When Pd2InSn [Pmmm] is calculated with PET-MAD-S 1.6 (machine-learned potential) (remark: without LO-TO splitting), the top zone-centre optical mode is 181 cm^-1.

We ran rVV10 on C18H10Cl2N2O4 [P21/c] (at 4 GPa) (remark: without LO-TO splitting) and found that its top zone-centre optical mode is 3209 cm^-1.

We ran SevenNet-l3i5 (machine-learned potential) on NbSi3C4 [R3m] (remark: without LO-TO splitting) and found that its top zone-centre optical mode is 806 cm^-1.

We ran PET-OMat-S (machine-learned potential) on Eu2Pd2Al [Fdd2] (remark: without LO-TO splitting) and found that its top zone-centre optical mode is 302 cm^-1.